- ZrSiO4 (P2_1, #4), cell parameters taken from ZrTiO4: PW91 (remark: doubtful) hole conductivity effective mass (directional harmonic mean) 2.022 m0
- GaAl4P5 (Imm2, #44): PBE hole conductivity effective mass (directional harmonic mean) 0.319 m0
- HfTi3O8 (P-42m, #111): optB88-vdW hole conductivity effective mass (directional harmonic mean) 1.575 m0
- Sn3Si7 (R3m): r2SCAN hole conductivity effective mass (directional harmonic mean) 0.162 m0
- HfWO5 (C2): SCAN (remark: doubtful) hole conductivity effective mass (directional harmonic mean) 3.249 m0
- YAlTaNbO8 (P2, #3): mBJ hole conductivity effective mass (directional harmonic mean) 2.333 m0
- InGaAsP (Cm, #8), (010) biaxial strain, ε_∥ = -3%, ε_⊥ = 0: PBEsol hole conductivity effective mass (directional harmonic mean) 0.121 m0, energy difference ΔE with respect to the unstrained lattice 24.03 meV/atom, average in-plane stress (tensile positive) -5.572 GPa
- MgZnO2 (P3m1, #156): WC (remark: doubtful) hole conductivity effective mass (directional harmonic mean) 0.740 m0
- Pb2SnTiO6 (Fm-3m), -1.5% biaxial strain in the (001) plane: PBEsol hole conductivity effective mass (directional harmonic mean) 0.484 m0, energy difference ΔE with respect to the unstrained lattice 6.271 meV/atom, average in-plane stress (tensile positive) -5.279 GPa
- Ba2LaNbO6 (C2/m, #12), (010)-plane biaxial strain: -1.5%: r2SCAN (remark: doubtful) hole conductivity effective mass (directional harmonic mean) 1.492 m0
- YLuAl2O6 (P-3m1, #164), (10-10)-plane biaxial strain: +1.6%: RPBE hole conductivity effective mass (directional harmonic mean) 1.250 m0
- InGa3N4 (Cm, #8), (100)-plane biaxial strain: +1%: PBE hole conductivity effective mass (directional harmonic mean) 0.286 m0, energy difference ΔE with respect to the unstrained lattice 2.556 meV/atom, average in-plane stress (tensile positive) 3.232 GPa